| crystal | space group | case | lab value | theory | remark | result |
|---|---|---|---|---|---|---|
| La2MgAl3 | R-3m | - | - | r2SCAN+rVV10 | - | shear modulus G 44 GPa; Young's modulus E 106 GPa |
| Ag2CdSiTeSe3 | Cm | - | - | DD-RSH-CAM with spin-orbit coupling | - | calculated band-gap energy 1.50 eV |
| ZnInAsSe | R3m | Mn on In's site | - | r2SCAN+rVV10, against HSE06's band edges | - | defect acceptor level above the valence band edge 0.33 eV; min(E$_{T}$ − E$_{V}$, E$_{C}$ − E$_{T}$) for the deepest defect level 0.33 eV; defect luminescence band maximum 0.51 eV; defect capture barrier E$_{b}$ (classical) 0.38 eV |
| (112) NbW surface | No. 65 | - | - | r2SCAN+rVV10 | - | electron work function 4.29 eV |
| SrIn$_{2}$O$_{4}$ | No. 227 | - | SrIn2O4 (tunnel structure, Pnma): band gap 3.6 eV | HSE06 hybrid DFT | - | calculated band-gap energy 3.30 eV |
| (104) Ni$_{6}$O$_{7}$ surface | No. 2 | - | - | RPBE | - | ΔE_H (RPBE) -0.63 eV; CH$_{3}$ adsorption energy (RPBE) 1.08 eV; difference in adsorption energy (H minus CH$_{3}$) calculated with the RPBE functional -1.71 eV |
| Nb$_{7}$VSi$_{8}$O$_{32}$ | No. 8 | - | - | r2SCAN meta-GGA | the magnetic order is undecided | maximum atomic magnetic moment μ$_{max}$ 1.60 Bohr magnetons; spontaneous magnetization 0.00 T |
| Ag$_{2}$SnTe$_{2}$S | No. 36 | - | - | r2SCAN+rVV10 | - | ρ$_{calc}$ 5.80 g/cm3; E$_{hull}$ (compound itself excluded from the hull) 70 meV atom⁻¹; cohesive energy of the solid 3.12 eV per atom |
| YbB$_{12}$ | No. 225 | - | density 4.824 g/cm³ (UB12 type) | DFT-LDA | - | ρ$_{calc}$ 5.03 g/cm3; E$_{hull}$ (compound itself excluded from the hull) -5 meV atom⁻¹; density of states at the Fermi energy 0.30 per eV per atom |
| Cs$_{8}$Sm$_{7}$GaGe$_{8}$Se$_{32}$ | No. 1 | - | - | HSEsol | - | ρ$_{calc}$ 5.07 g/cm3; E$_{hull}$ (compound itself excluded from the hull) 19 meV atom⁻¹ |
| Co$_{14}$Ni | No. 136 | non-spin-polarized | - | r2SCAN meta-GGA | - | V/N 10.2 A^3/atom |
| Sc6SiS4 | Cmcm | - | - | r2SCAN+rVV10 | the magnetic order is undecided | net spin moment 0.00 μ_B/atom |
| Na$_{3}$La$_{9}$O$_{3}$(BO$_{3}$)$_{8}$ | No. 189 | - | - | DD-RSH-CAM with spin-orbit coupling | - | calculated band-gap energy 7.35 eV |
| (310) Hf$_{3}$PSe$_{3}$ surface | No. 214 | - | - | r2SCAN+rVV10 | - | surface energy γ 0.95 J/m² |
| AgCuGa$_{2}$Se$_{4}$ | No. 82 | neutral Se monovacancy, Se-rich growth conditions | - | r2SCAN meta-GGA | - | formation energy E$_{f}$ 2.40 eV |
| CsSbTeO$_{6}$ | No. 74 | - | - | r2SCAN+rVV10 | - | ρ$_{calc}$ 5.98 g/cm3; E$_{hull}$ (compound itself excluded from the hull) -92 meV atom⁻¹; cohesive energy of the solid 4.18 eV per atom |
| AgZn$_{2}$O(BO$_{3}$) | No. 14 | - | - | HSE06 hybrid DFT | - | formation enthalpy -1.58 eV per atom |
| (012) Zr$_{2}$AlGe surface | No. 11 | - | - | r2SCAN meta-GGA | on (012), with the saddle 0.26 eV below the gas | r2SCAN E$_{act}$ for surface dissociation of H$_{2}$ (gas-phase initial state) 0 eV |
| Mg3GaN | Pm-3m | (100) surface | - | the study of adsorption in HSE06+D4 (starting from r2SCAN's structures) | - | Cl* adsorption energy ΔE$_{ads}$ (hybrid DFT, HSE06+D4) -2.39 eV |
| Ag2TeSe | Cm | - | - | r2SCAN+rVV10 | - | ρ$_{calc}$ 6.63 g/cm3; E$_{hull}$ (compound itself excluded from the hull) 104 meV atom⁻¹; cohesive energy of the solid 2.88 eV per atom; density of states at the Fermi energy 0.20 per eV per atom |
| V5S4 | I4/m | - | - | DFT-LDA | - | formation enthalpy -1.11 eV per atom |
| Mn$_{3}$Al$_{9}$Ge | No. 194 | - | - | r2SCAN meta-GGA | the magnetic order is undecided | net spin moment 0.00 μ_B/atom |
| BaTi$_{4}$O$_{9}$ | No. 59 | - | - | r2SCAN meta-GGA | - | ε$_{elec}$ from r2SCAN 5.21 |
| Zr2V2FeCo | P21/m | - | - | r2SCAN meta-GGA | - | area-weighted mean surface energy from the Wulff construction 2.223 J/m²; ECS flatness 1.02; elongation of the equilibrium crystal habit 1.01; equilibrium crystal shape (ECS) sphericity Ψ 0.96; formation energy of a 5 nm nanoparticle 0.146 eV per atom |